Calculated properties

At the r2SCAN level, the (011) surface of MnRhB (space group Pnma) shows a surface energy γ of 2.15 J/m^2.
At the r2SCAN level, a (0001)-oriented surface of rhombohedral Ba₄O₁₂Ru₃ (space group R-3m) shows a surface energy γ of 0.44 J/m^2.
At the r2SCAN level, a (101)-oriented surface of tau-manganese aluminum (space group P4/mmm) shows a surface energy γ of 1.61 J/m^2.
At the r2SCAN level, the (10-11) surface of YCoSi (space group P63/mmc) shows a surface energy γ of 1.39 J/m^2.
At the r2SCAN level, a (01-12)-oriented surface of rhombohedral Al₃NO₃ (space group R-3m) (remark: may be polar) shows a surface energy γ of 1.98 J/m^2.
At the r2SCAN level, a (111)-oriented surface of orthorhombic C₂CoY (space group Amm2) (non-spin-polarized) shows a surface energy γ of 1.65 J/m^2.
At the r2SCAN level, a (10-11)-oriented surface of hexagonal AlHfMn₃Nb (space group P6₃mc) shows a surface energy γ of 2.33 J/m^2.
At the r2SCAN level, the (10-11) surface of NiAs-type NiTe (space group P63/mmc) shows a surface energy γ of 0.29 J/m^2.
According to r2SCAN, a (001)-oriented surface of orthorhombic CoLaSi₂ (space group Cmcm) has a surface energy γ of 1.31 J/m^2.
According to r2SCAN, a (021)-oriented surface of orthorhombic H₁₃Sr₂Th₄ (space group Pmmm) has a surface energy γ of 0.98 J/m^2.
At the PBEsol level, a (001)-oriented surface of tetragonal Fe₂Ni (space group I4/mmm) shows a surface energy γ of 2.83 J/m^2.
At the r²SCAN+U level, the (20-1) surface of CuMn3F8 (space group C2/m) shows a surface energy γ of 0.41 J/m^2.